According to PBEsol, the (100) surface plane of ordered In₀.₂Ga₀.₈Sb [I4̄] (19.6 Å thick film) has an EA of 4.10 eV.

According to PBEsol, the (010) surface of Ga2AsSb [Pmn21] (16.7 Å film) has an EA of 4.31 eV.

According to PBEsol, the (110) surface plane of ordered Cd₀.₅Zn₀.₅S [Pmn2₁] (3.4 Å thick film) has an EA of 3.55 eV.

According to r2SCAN, the (010) surface plane of Cd₂ZnSeTe₂ [Cmc2₁] (3.8 Å thick film) has an EA of 3.39 eV.

At the PBEsol level, the (100) surface of MgPb4S4Se [C2/m] (11.8 Å film) shows an EA of 3.24 eV.

At the HISS+SOC level, the (010) surface plane of Ag₂SiSe₃ [P2₁/c] (6.9 Å thick film) shows an EA of 3.67 eV.

According to r2SCAN, the (111) surface plane of diamond (carbon) (10.3 Å layer with hydrogen surface passivation) has an EA of 0.41 eV.

At the PBEsol level, the (101̄1) surface plane of neodymium oxysulfide (Nd₂O₂S) [P3̄m1] (6.0 Å thick film) shows an EA of 1.69 eV.

At the HSE06 level, the (100) surface plane of Pb₄CdS₅ [I4/m] (9.2 Å thick film) shows an EA of 3.10 eV.

At the r2SCAN level, the (101) surface of Cd2GeSe4 [I-42m] (15.7 Å film) shows an EA of 4.25 eV.

According to HSE06, the (112̄0) surface plane of RbLi₂AcBi₂ [P3̄m1] (7.3 Å thick film) has an EA of 2.70 eV.

At the r2SCAN level, the (112̄0) surface plane of BaVAsO₆ [P312] (7.5 Å thick film) shows an EA of 5.36 eV.

According to r2SCAN, the (110) surface plane of Sr₄PbS₅ [I4/m] (6.7 Å thick film) has an EA of 1.48 eV.

At the rVV10 level, a sheet of Sb₆STe₈ [Cm] (1 layer thick) (remark: doubtful) shows an EA of 4.71 eV.

According to LDA, the (001) surface plane of BaSnS₃ [Pnma] (7.3 Å thick film) has an EA of 3.46 eV.

At the r²SCAN+D3(BJ)-ATM level, a sheet of PdSe₆I₂ [P1̄] (4-layer slab) shows an EA of 4.80 eV.

At the HSE06 level, the (112̄0) surface plane of TiSiC₂ [P3m1] (4.9 Å thick film) shows an EA of 3.37 eV.

According to SOGGA, the (112̄0) surface plane of CdIn₄As₄Se [R3m] (4.3 Å thick film) has an EA of 3.57 eV.

According to HSE06, the (101̄0) surface plane of Ra₂SrPo₃ [P3̄m1] (4.4 Å thick film) has an EA of 3.97 eV.

At the HSE12s level, the (101̄0) surface plane of Rb₂NaRhBr₆ [P3̄m1] (12.7 Å thick film) shows an EA of 3.20 eV.

According to PBEsol+D3(BJ), the (110) surface plane of ordered Ba₀.₂₅Sr₀.₇₅S [P4/mmm] (9.1 Å thick film) has an EA of 1.66 eV.

According to HISS+SOC, the (112̄0) surface plane of BaCu₂Se₂ [P3̄m1] (6.3 Å thick film) has an EA of 1.93 eV.

At the PBEsol level, the (100) surface plane of Sr₂RuCuO₆ [I4/m] (5.2 Å thick film) shows an EA of 4.73 eV.

According to HSEsol, the (110) surface plane of ZrSnTe₄ [Imma] (8.4 Å thick film) (remark: doubtful: this k-mesh is coarse for a metal) has an EA of 5.51 eV.